Simulation summary

formula; symmetry; case; theory; remark; result
La2Ni2SnSiN2; P21/m; 2 + 2 superlattice; r2SCAN-L; -; density of states N(E) averaged over approximately EF ± 0.4 eV 0.427 states/eV per atom
VMoC2; P3m1; superlattice, 4/4 stacking; DFT-PBEsol; doubtful; "largest atomic spin magnetic moment 0.000 Bohr magnetons; spin polarisation of the electronic states near the Fermi level 2.53 %"
ordered PbSbO2I0.5Cl0.5; Amm2; -; DFT-HSE06; -; "unit cell dimension a 5.480 Å; lattice parameter b 5.740 Å; lattice parameter c 13.44 Å; mass density 6.947 g/cm^3; mean distance to the closest neighbouring atom 2.416 Å; average distance from Pb to its 4 nearest neighbors 2.544 Å"
Y2Pt2NiPdIn2; P3m1; superlattice, 1/1 stacking; DFT (LDA); -; density of states N(E) averaged over approximately EF ± 0.4 eV 0.569 states/eV per atom
Ta3Ru; Cmcm; -; DFT-HSE06; -; calculated band gap Eg 0.00 eV
LiIr2Si; Fm-3m; -; rMS-RPBEl; -; formation energy per atom -0.65 eV per atom
Ni2PdPtSi2; P4mm; 1 + 1 superlattice; DFT-HSE06; -; calculated band gap Eg 0.00 eV
Fe3Pd2Pt2Ni; I4mm; superlattice, 1/1 stacking; rVV10; -; formation energy per atom -0.10 eV per atom
TiZnMg2; P4/mmm; -; SevenNet-0 (machine-learned potential); -; average volume per atom 18.4 Å3/atom
IrRuO4; P21/c; superlattice, 1/1 stacking; SevenNet-l3i5 (machine-learned potential); -; average volume per atom 9.9 Å3/atom
VPdIr4; C2/m; -; DFT-HSE06; -; average volume per atom 13.8 Å3/atom
FeCoZnSi; P4/mmm; superlattice, 1/1 stacking; MS1; doubtful: it includes the strain energy of another functional's geometry; formation energy per atom -0.21 eV per atom